Simulation summary

1. FePd2Cu (I4/mmm): DFT (r2SCAN) site moments (Fe) 3.45 μB, site moments (Pd) 0.29 μB, site moments (Cu) 0.04 μB
2. KPbMnCl5 (potassium lead manganese chloride) (C2/c): r²SCAN+U+rVV10 shifted to the HSE06 gap onset of direct absorption at 1 per μm 4.85 eV, computed onset above band gap 0.09 eV, onset of direct absorption at 10 per μm 5.08 eV, direct absorption at 589 nm 0.00 per μm, efficiency of an ideal solar cell 0.5 μm thick by direct absorption 0.0 %
3. Ag2SnAsS4 (P1): DFT (r2SCAN) reflectance (450 nm) 38 %, reflectance (550 nm) 37 %, reflectance (633 nm) 33 %, reflectance (650 nm) 32 %
4. BiMnSe2Cl (C2/m): r²SCAN+rVV10 electron effective mass 0.40 electron masses
5. C7H5F2NO (P21/c): r²SCAN+rVV10 mean Bader charge (C) 0.38 e, mean Bader charge (H) 0.26 e, mean Bader charge (O) -1.25 e, mean Bader charge (N) -1.32 e, mean Bader charge (F) -0.69 e
6. Cr2Zn9Ga3 intermetallic (P-3m1): DFT (r2SCAN) states at the Fermi level per eV per atom of its element (Cr 3d) 1.19, states at the Fermi level per eV per atom of its element (Zn 3d) 0.010, states at the Fermi level per eV per atom of its element (Ga 4s) 0.044, states at the Fermi level per eV per atom of its element (Ga 4p) 0.36
7. Ba2NbMoO6 (barium niobium molybdenum oxide) (Fm-3m): r²SCAN+U formation energy -3.0 eV per atom
8. Sr3In2N4 (strontium indium nitride) (C2/c): DFT (r2SCAN) electron mass (at 12° from c) 0.18 m_e, electron mass (along b) 0.21 m_e, electron mass (at 12° from the normal to the bc plane) 0.23 m_e
9. Ba2Rh3AgSn4 intermetallic (P-4m2): DFT (r2SCAN) states at Fermi level with spin-orbit coupling 0.65 per eV per atom
10. Na3Sr2YbBiAs2 (Amm2): r²SCAN+rVV10 states at the Fermi level 0.098 per eV per atom
11. NiPd2Bi4 (C2/m): DFT (r2SCAN) resistivity times mean free path along worst axis 16.5 ×10⁻¹⁶ Ω m²
12. CuScSe2 (C2/m): hybrid DFT (HSE06) computed band gap 1.5 eV
13. Ni8IrPt2 (P-1): DFT (r2SCAN) electrons per atom (filled shells, Ni 3d) 8.8, band centre from the Fermi level (filled shells, Ni 3d) -2.24 eV, electrons per atom (filled shells, Ir 5d) 8.1, band centre from the Fermi level (filled shells, Ir 5d) -3.46 eV, electrons per atom (filled shells, Pt 5d) 9.0, band centre from the Fermi level (filled shells, Pt 5d) -4.13 eV
14. Ca2PtAu intermetallic (P21/m): DFT (r2SCAN) width of hyperbolic range 0.00 eV, mean interband ε2 from 800 to 2500 nm 9.4
15. YHfNi2As2 (yttrium hafnium nickel arsenide) (P63/mmc): DFT (r2SCAN) reflectance (450 nm) 42 %, reflectance (550 nm) 42 %, reflectance (633 nm) 42 %, reflectance (650 nm) 42 %
16. TiNiRuIr (Pmmm): DFT (r2SCAN) (remark: metallic, and in good metals electrons carry most of the heat) bulk over shear modulus 2.01, longitudinal sound speed 5.94 km/s, transverse sound speed 3.25 km/s, mean sound speed 3.62 km/s, Debye temperature 456 K, minimum lattice thermal conductivity 1.2 W/(m K)
17. Pd8SnSi2 (palladium tin silicide) (C2/m): DFT (r2SCAN) reflectance (450 nm) 51 %, reflectance (550 nm) 55 %, reflectance (633 nm) 57 %, reflectance (650 nm) 57 %
18. C20H8N2S4 (P21): r²SCAN+rVV10 distance to the next valence band 0.00 eV
19. RhF4 (rhodium fluoride) (Fdd2): DFT (r2SCAN) bulk over shear modulus 1.83, longitudinal sound speed 3.82 km/s, transverse sound speed 2.15 km/s, mean sound speed 2.39 km/s, Debye temperature 306 K, minimum lattice thermal conductivity 0.84 W/(m K)
20. LaPt4ZnAl2 (R-3m): DFT (r2SCAN) nearest neighbours (Pt–Zn) 2.54 Å, nearest neighbours (Pt–Al) 2.55 Å, nearest neighbours (La–Pt) 3.14 Å
21. NpBrCl4 (P-1): hybrid DFT (HSE06) computed least direct gap 1.85 eV
22. gamma-ZrNiH3: DFT (r2SCAN) nearest neighbours (Ni–H) 1.63 Å, nearest neighbours (Zr–H) 2.11 Å
23. Y3AlTe6 (yttrium aluminum telluride) (Cmc21): r²SCAN+rVV10 nearest neighbours (Al–Te) 2.61 Å, nearest neighbours (Y–Te) 3.02 Å
24. Zr2VNi4As4 (zirconium vanadium nickel arsenide) (Pm): DFT (r2SCAN) plasma frequency 1.46 eV, rms Fermi velocity 1.89 ×10⁵ m/s, resistivity times mean free path 45.9 ×10⁻¹⁶ Ω m², lowest plasma frequency 1.11 eV, highest plasma frequency 1.73 eV, resistivity times mean free path along best axis 35.6 ×10⁻¹⁶ Ω m²